formula  system  theory  dTS(O-H), breaking bond [angstrom]  ν_imag of the transition state (magnitude, slab frozen) [cm-1]  Q_ads^TS (Bader, net) [e]  ΔE_ZPE‡ for the forward reaction [eV]
loss of one H atom from adsorbed HCOOH to the Mo(110) surface, leaving HCOO* and H*, at a C6H6 precoverage of 1.7 per nm²  1.75 nm² surface supercell  rev-vdW-DF2  1.26  1317  -1.25  -0.18